| compound | case | method | remark | result |
|---|---|---|---|---|
| amorphous oxide with a metal composition of In:Ga:Zn = 2:1:3 | Zn atom (bonded to 4 O; 2.40 Å from the defect) at interstitial H (charge -1; as H on metal; nearest metals Ga at 1.7 Å, Zn at 2.0 Å, Zn at 2.4 Å, Zn at 2.8 Å and Zn at 3.2 Å) | HSE06 on r2SCAN geometries | such values missed their lab check; a learned potential made the glass; usually not the lowest form at this charge | ⁶⁷Zn quadrupole coupling constant (C_Q) -14.9 MHz |
| low-density amorphous InGaZnO<sub>4</sub> (4.75 g/cm³) | Zn atom (with a share of the trapped electrons; neighbours O at 1.92, 2.09 and 2.09 Å; nearest metal Zn at 2.32 Å; 2.51 Å from the defect) at interstitial H (charge -1; as a hydroxyl; nearest metals Zn at 2.4 Å, Zn at 2.4 Å, Zn at 2.5 Å, Zn at 2.5 Å and Ga at 2.6 Å) | HSE06 on r2SCAN geometries | such values missed their lab check; a learned potential made the glass; it may ionize in a larger cell; metals trap two of the electrons, and in HSE06 such forms are almost never as stable as charge +1 | ⁶⁷Zn quadrupole coupling constant (C_Q) -24.1 MHz; η (EFG) 0.58 |
| amorphous gallium-zinc oxide (1:1 Ga:Zn) | Zn atom (bonded to 4 O; 3.68 Å from the defect) at interstitial H (charge +1; as a hydroxyl; nearest metals Ga at 2.4 Å, Ga at 2.5 Å, Ga at 2.5 Å, Zn at 2.6 Å and Zn at 2.7 Å) | LAK on r2SCAN geometries | such values missed their lab check; a learned potential made the glass | ⁶⁷Zn quadrupole coupling constant (C_Q) -16.9 MHz |
| amorphous oxide with a metal composition of In:Ga:Zn = 4:2:3 | Zn atom (bonded to 4 O at 1.98 to 2.06 Å), quenched, defect-free, sample ID 1 | r2SCAN with semicore states | such values missed their lab check; a learned potential made the glass | ⁶⁷Zn quadrupole coupling constant (C_Q) -13.1 MHz |
| amorphous oxide with a metal composition of In:Ga:Zn = 2:1:1 | Zn atom (bonded to 4 O at 1.97 to 2.04 Å), quenched, defect-free, sample ID 3 | r2SCAN with semicore states | such values missed their lab check; a learned potential made the glass | ⁶⁷Zn quadrupole coupling constant (C_Q) 18.8 MHz |
| amorphous oxide with a metal composition of In:Ga:Zn = 1:3:2 | Zn atom (bonded to 4 O at 1.93 to 2.01 Å), quenched, defect-free, sample ID 5 | r2SCAN with semicore states | such values missed their lab check; a learned potential made the glass | ⁶⁷Zn quadrupole coupling constant (C_Q) 12.3 MHz |
| amorphous gallium-zinc oxide (1:2 Ga:Zn) | Zn atom (bonded to 4 O at 1.91 to 2.04 Å), quenched, defect-free, sample ID 1 | r2SCAN with semicore states | such values missed their lab check; a learned potential made the glass | ⁶⁷Zn quadrupole coupling constant (C_Q) 17.9 MHz |
| amorphous oxide with a metal composition of In:Ga:Zn = 5:1:6 | Zn atom (bonded to 4 O; 3.86 Å from the defect) at an O vacancy holding one H (charge +1; as H on metal; the missing O was bonded to 1 In, 1 Ga and 1 Zn; nearest metals Zn at 1.8 Å, Ga at 2.0 Å, In at 2.7 Å, Zn at 3.3 Å and Zn at 3.4 Å) | LAK on r2SCAN geometries | such values missed their lab check; a learned potential made the glass | ⁶⁷Zn quadrupole coupling constant (C_Q) 29.4 MHz |
| amorphous indium-zinc oxide (1:5 In:Zn) | Zn atom (bonded to 4 O at 1.90 to 2.00 Å), quenched, defect-free, sample ID 1 | HSE06 on r2SCAN geometries | such values missed their lab check; a learned potential made the glass | ⁶⁷Zn quadrupole coupling constant (C_Q) -16.2 MHz |
| amorphous oxide with a metal composition of In:Ga:Zn = 1:3:6 | Zn atom (neighbours O at 1.88, 1.89 and 1.92 Å; nearest metal Ga at 3.00 Å; 2.76 Å from the defect) at an O vacancy (charge +2; the missing O was bonded to 1 In and 3 Zn; nearest metals Zn at 2.2 Å, In at 2.4 Å, Zn at 2.8 Å, Ga at 3.0 Å and Zn at 3.0 Å) | LAK on r2SCAN geometries | such values missed their lab check; a learned potential made the glass | ⁶⁷Zn quadrupole coupling constant (C_Q) 56.1 MHz; η (EFG) 0.07 |
| amorphous oxide with a metal composition of In:Ga:Zn = 1:1:2 | Zn atom (bonded to 4 O; 3.55 Å from the defect) at an O vacancy holding one H (charge -1; as H on metal; the missing O was bonded to 2 In and 2 Zn; nearest metals In at 1.7 Å, Zn at 1.9 Å, Zn at 2.0 Å, Zn at 2.6 Å and Zn at 3.3 Å) | DFT-r2SCAN | such values missed their lab check; a learned potential made the glass; it may ionize in a larger cell; metals trap two of the electrons, and in HSE06 such forms are almost never as stable as charge +1; includes a lasting rearrangement of the glass | ⁶⁷Zn quadrupole coupling constant (C_Q) 12.5 MHz; η (EFG) 0.46 |
| amorphous Ga-Zn oxide (Ga:Zn = 1:5) | Zn atom (bonded to 5 O; 3.87 Å from the defect) at interstitial H (charge -1; as a hydroxyl; nearest metals Zn at 2.4 Å, Zn at 2.4 Å, Zn at 2.6 Å, Zn at 2.6 Å and Zn at 3.3 Å) | HSE06 on r2SCAN geometries | such values missed their lab check; a learned potential made the glass; it may ionize in a larger cell; metals trap two of the electrons, and in HSE06 such forms are almost never as stable as charge +1; includes a lasting rearrangement of the glass | ⁶⁷Zn quadrupole coupling constant (C_Q) 28.7 MHz |
| amorphous indium-zinc oxide (1:2 In:Zn) | Zn atom (bonded to 4 O; 2.82 Å from the defect) at interstitial H (charge -1; as a hydroxyl; nearest metals In at 2.6 Å, Zn at 2.7 Å, In at 2.8 Å, Zn at 2.8 Å and Zn at 2.9 Å) | LAK on r2SCAN geometries | such values missed their lab check; a learned potential made the glass; metals trap two of the electrons, and in HSE06 such forms are almost never as stable as charge +1; includes a lasting rearrangement of the glass | ⁶⁷Zn quadrupole coupling constant (C_Q) 14.5 MHz |
| amorphous In-Ga-Zn oxide (In:Ga:Zn = 3:1:1) | Zn atom (bonded to 5 O; to 4 O without the defect; 2.97 Å from the defect) at interstitial H (charge -1; as a hydroxyl; nearest metals Ga at 2.4 Å, Zn at 2.7 Å, Ga at 2.8 Å, Zn at 2.8 Å and Zn at 3.0 Å) | HSE06 on r2SCAN geometries | such values missed their lab check; a learned potential made the glass; it may ionize in a larger cell; metals trap two of the electrons, and in HSE06 such forms are almost never as stable as charge +1; includes a lasting rearrangement of the glass | ⁶⁷Zn quadrupole coupling constant (C_Q) 26.1 MHz |
| amorphous oxide with a metal composition of In:Ga:Zn = 2:1:2 | Zn atom (bonded to 5 O; 3.02 Å from the defect) at interstitial H (charge -1; as a hydroxyl; nearest metals Zn at 2.4 Å, Ga at 2.5 Å, Ga at 2.6 Å, In at 2.8 Å and Ga at 2.8 Å) | HSE06 on r2SCAN geometries | such values missed their lab check; a learned potential made the glass; the structure isn't a minimum in HSE06; it may ionize in a larger cell; metals trap two of the electrons, and in HSE06 such forms are almost never as stable as charge +1; includes a lasting rearrangement of the glass | ⁶⁷Zn quadrupole coupling constant (C_Q) -18.1 MHz |
| amorphous Ga-Zn oxide (Ga:Zn = 2:1) | Zn atom (bonded to 4 O at 1.91 to 2.04 Å), defect-free, quenched sample 2 | HSE06 on r2SCAN geometries | such values missed their lab check; a learned potential made the glass | ⁶⁷Zn quadrupole coupling constant (C_Q) 24.9 MHz |
| amorphous indium-zinc oxide (1:3 In:Zn) | Zn atom (bonded to 4 O; to 5 O without the defect; 2.59 Å from the defect) at an O vacancy (charge 0; the missing O was bonded to 2 In and 2 Zn; nearest metals Zn at 1.5 Å, In at 1.9 Å, In at 2.4 Å, Zn at 2.6 Å and Zn at 3.0 Å) | HSE06 on r2SCAN geometries | such values missed their lab check; a learned potential made the glass; it may ionize in a larger cell; includes a lasting rearrangement of the glass | ⁶⁷Zn quadrupole coupling constant (C_Q) 22.2 MHz |
| amorphous oxide with a metal composition of In:Ga:Zn = 1:1:4 | Zn atom (bonded to 4 O at 1.95 to 2.06 Å), quenched, defect-free, sample ID 1 | LAK on r2SCAN geometries | such values missed their lab check; a learned potential made the glass; the sign means little, as η is near 1 | ⁶⁷Zn quadrupole coupling constant (C_Q) 11.7 MHz |
| amorphous indium-zinc oxide (1:1 In:Zn) | Zn atom (bonded to 4 O at 1.92 to 2.12 Å), quenched, defect-free, sample ID 2 | HSE06 on r2SCAN geometries | such values missed their lab check; a learned potential made the glass | ⁶⁷Zn quadrupole coupling constant (C_Q) 21.7 MHz |
| amorphous oxide with a metal composition of In:Ga:Zn = 1:2:1 | Zn atom (bonded to 4 O; to 5 O without the defect; 3.59 Å from the defect) at an O vacancy holding one H (charge -1; as H on metal; the missing O was bonded to 1 In and 2 Ga; nearest metals Ga at 1.9 Å, In at 2.5 Å, Ga at 2.7 Å, In at 3.0 Å and In at 3.6 Å) | DFT-r2SCAN | such values missed their lab check; a learned potential made the glass; metals trap two of the electrons, and in HSE06 such forms are almost never as stable as charge +1; includes a lasting rearrangement of the glass | ⁶⁷Zn quadrupole coupling constant (C_Q) 36.2 MHz; η (EFG) 0.45 |
| amorphous oxide with a metal composition of In:Ga:Zn = 4:1:1 | Zn atom (bonded to 5 O at 2.00 to 2.16 Å), quenched, defect-free, sample ID 3 | r2SCAN with semicore states | such values missed their lab check; a learned potential made the glass | ⁶⁷Zn quadrupole coupling constant (C_Q) 26.9 MHz |
| amorphous oxide with a metal composition of In:Ga:Zn = 2:3:1 | Zn atom (with a share of the trapped electrons; neighbours O at 2.01, 2.03 and 2.05 Å; nearest metal In at 2.70 Å; 3.5 Å from the defect) at interstitial H (charge -1; as a hydroxyl; nearest metals Ga at 2.3 Å, Ga at 2.4 Å, Ga at 2.5 Å, In at 2.5 Å and In at 2.8 Å) | DFT-r2SCAN | such values missed their lab check; a learned potential made the glass; it may ionize in a larger cell; metals trap two of the electrons, and in HSE06 such forms are almost never as stable as charge +1 | ⁶⁷Zn quadrupole coupling constant (C_Q) 13.7 MHz; η (EFG) 0.24 |